{"formula": "PuAgSn", "sg": "P6₃/mmc", "xc": "DFT-r2SCAN", "reflectance (450 nm) [%]": 48, "reflectance (550 nm) [%]": 53, "reflectance (633 nm) [%]": 54, "reflectance (650 nm) [%]": 55}
{"formula": "La₂Ag₄Zn₃Al", "sg": "P-4m2", "xc": "DFT-r2SCAN", "reflectance (450 nm) [%]": 61, "reflectance (550 nm) [%]": 65, "reflectance (633 nm) [%]": 66, "reflectance (650 nm) [%]": 66}
{"formula": "Ba₂Pt₆InAs", "sg": "R-3m", "xc": "DFT-r2SCAN", "reflectance (450 nm) [%]": 51, "reflectance (550 nm) [%]": 48, "reflectance (633 nm) [%]": 50, "reflectance (650 nm) [%]": 51}
{"formula": "In₆SnBi₂", "sg": "Amm2", "xc": "r2SCAN+rVV10", "reflectance (450 nm) [%]": 76, "reflectance (550 nm) [%]": 76, "reflectance (633 nm) [%]": 76, "reflectance (650 nm) [%]": 76}
{"formula": "TiPdPtZn", "sg": "I-4m2", "xc": "DFT-r2SCAN", "reflectance (450 nm) [%]": 47, "reflectance (550 nm) [%]": 54, "reflectance (633 nm) [%]": 53, "reflectance (650 nm) [%]": 53}
{"formula": "Sc₄AsSeS₂", "sg": "P2/m", "xc": "DFT-r2SCAN", "reflectance (450 nm) [%]": 23, "reflectance (550 nm) [%]": 20, "reflectance (633 nm) [%]": 27, "reflectance (650 nm) [%]": 30}
{"formula": "Ti₂FeRh", "sg": "P4/mmm", "xc": "DFT-r2SCAN", "reflectance (450 nm) [%]": 48, "reflectance (550 nm) [%]": 52, "reflectance (633 nm) [%]": 57, "reflectance (650 nm) [%]": 57}
{"formula": "TaFe₂Pd", "sg": "P4/mmm", "xc": "DFT-r2SCAN", "reflectance (450 nm) [%]": 61, "reflectance (550 nm) [%]": 60, "reflectance (633 nm) [%]": 57, "reflectance (650 nm) [%]": 56}
{"formula": "RbTe₂O₆", "sg": "Fd-3m", "xc": "DFT-r2SCAN", "reflectance (450 nm) [%]": 3, "reflectance (550 nm) [%]": 1, "reflectance (633 nm) [%]": 35, "reflectance (650 nm) [%]": 41}
{"formula": "Sc₆NiGe₂", "sg": "P-62m", "xc": "DFT-r2SCAN", "reflectance (450 nm) [%]": 46, "reflectance (550 nm) [%]": 44, "reflectance (633 nm) [%]": 40, "reflectance (650 nm) [%]": 43}
{"formula": "Sr2Ag2Ge", "sg": "C2/c", "xc": "DFT-r2SCAN", "reflectance (450 nm) [%]": 53, "reflectance (550 nm) [%]": 55, "reflectance (633 nm) [%]": 55, "reflectance (650 nm) [%]": 55}
{"formula": "Mg₈Pd₂Au", "sg": "Immm", "xc": "DFT-r2SCAN", "reflectance (450 nm) [%]": 67, "reflectance (550 nm) [%]": 62, "reflectance (633 nm) [%]": 72, "reflectance (650 nm) [%]": 76}
{"formula": "ScTaP₂", "sg": "R3m", "xc": "DFT-r2SCAN", "reflectance (450 nm) [%]": 40, "reflectance (550 nm) [%]": 46, "reflectance (633 nm) [%]": 50, "reflectance (650 nm) [%]": 51}
{"formula": "YAu₃", "sg": "Pmmn", "xc": "DFT-r2SCAN", "reflectance (450 nm) [%]": 48, "reflectance (550 nm) [%]": 60, "reflectance (633 nm) [%]": 65, "reflectance (650 nm) [%]": 64}
{"formula": "YAg₃Al", "sg": "P2₁/m", "xc": "DFT-r2SCAN", "reflectance (450 nm) [%]": 52, "reflectance (550 nm) [%]": 61, "reflectance (633 nm) [%]": 67, "reflectance (650 nm) [%]": 68}
{"formula": "Ni₄ZnSi", "sg": "C2/m", "xc": "DFT-r2SCAN", "reflectance (450 nm) [%]": 45, "reflectance (550 nm) [%]": 55, "reflectance (633 nm) [%]": 60, "reflectance (650 nm) [%]": 61}